Calculated properties

1. rhombohedral Cl$_3$IrTe$_6$ (R-3c): r2SCAN+D4 smallest energy separation to the next band among states near the valence band maximum 0.00 eV, effective hole mass m$_h$* along the direction of smallest mass 0.66 m_e, hole effective mass in the heaviest direction 0.93 m_e, energy separation between the highest and second-highest valence bands at the VBM k-point 0.00 eV, magnitude of the exchange splitting of the conduction band edge 0.00 eV, average effective mass of the heavier carrier 0.73 m_e
2. trigonal SSeZr (P3m1): r2SCAN+D4 smallest energy separation to the next band among states near the valence band maximum 0.00 eV, effective hole mass m$_h$* along the direction of smallest mass 0.35 m_e, hole effective mass in the heaviest direction 1.54 m_e, energy separation between the highest and second-highest valence bands at the VBM k-point 0.00 eV